DFT results

PtAuNiGa [P4/nmm, tetragonal]
functional: hybrid DFT (HSE06)
formation enthalpy: -0.32 eV per atom